{"formula": "rutile TiO2", "case": "scandium-for-titanium substitution, charge -1", "xc": "r2SCAN", "remark": "such values missed their lab check, which had only other elements", "initial-state Ti 2p core-level binding-energy shift relative to the perfect crystal, averaged over 2 atoms 3.0 Å from the defect center [eV]": -0.18, "initial-state Ti 2p core-level binding-energy shift relative to the perfect crystal, averaged over 3 atoms 3.5 Å from the defect center [eV]": -0.04}